DFT results

OH-terminated m-HfO₂(001) (7.6 bridging OH nm⁻²), F atom (bonded to Xe) of intact adsorbed XeF2, coverage 0.95 per nm² / r2SCAN on r2SCAN+rVV10 geometries (remark: at best metastable, as a reacted form is lower) / net Bader charge of the fluorine atom in the ground state -0.56 e
NH₂/NH₃-terminated GaN(0001) (3:1, one adsorbate on each top Ga atom), F atom (in C5HF6O2, which has no bond to the surface; bonded to C; one of 6 alike) of reacted hexafluoroacetylacetone (enol) (split into C5HF6O2 (with no bond to the surface) and H (on N)), coverage 0.95 per nm² / r2SCAN on r2SCAN+rVV10 geometries (remark: the slab has an unscreened polarization field; other products may be lower) / net Bader charge of the fluorine atom in the ground state -0.67 e / Q_Bader of F (final state, incl. core-hole charge) 0.07 e / screening electrons gained by the adsorbate with the core hole (Bader count, which overstates charge transfer) 0.07 / range of initial-state F 1s core-level shifts among like atoms (max − min) 0.34 eV
bare Pnma-NiSi(010) (shortest cell edge along b), F atom (bonded to S, and to Ni of the surface) of intact adsorbed SF4, coverage 0.89 per nm² / r2SCAN on r2SCAN+rVV10 geometries (remark: the thin slab distorts; the surface is metastable, as it has a lower form; at best metastable, as a reacted form is lower) / net Bader charge of the fluorine atom in the ground state -0.64 e / Q_Bader of F (final state, incl. core-hole charge) -0.02 e / screening electrons gained by the adsorbate with the core hole (Bader count, which overstates charge transfer) 0.49
bare In₀.₅Ga₀.₅As(110) surface, F atom (bonded to C; one of 6 alike) of intact adsorbed hexafluoroacetylacetone (enol), coverage 0.69 per nm² / r2SCAN on r2SCAN+rVV10 geometries (remark: the alloy is an ordered stand-in) / net Bader charge of the fluorine atom in the ground state -0.67 e / Q_Bader of F (final state, incl. core-hole charge) 0.06 e / screening electrons gained by the adsorbate with the core hole (Bader count, which overstates charge transfer) 0.20 / range of initial-state F 1s core-level shifts among like atoms (max − min) 0.36 eV
clean monoclinic ZrO₂(-111) slab, F atom (bonded to C; one of 3 alike) of intact adsorbed CF3COOH, coverage 0.75 per nm² / r2SCAN on r2SCAN+rVV10 geometries (remark: at best metastable, as a reacted form is lower; a bond of the surface opens) / net Bader charge of the fluorine atom in the ground state -0.66 e / Q_Bader of F (final state, incl. core-hole charge) 0.07 e / screening electrons gained by the adsorbate with the core hole (Bader count, which overstates charge transfer) 0.16
bare β-Si3N4(0001), F atom (in C2F3; bonded to C; F-C 1.31 Å) of reacted hexafluorobutadiene (split into C2F3 (on N and Si), C2F2 (on N and Si) and F (on Si)), coverage 0.67 per nm² / r2SCAN on r2SCAN+rVV10 geometries (remark: the surface is metastable, as it has a lower form; other products may be lower) / net Bader charge of the fluorine atom in the ground state -0.64 e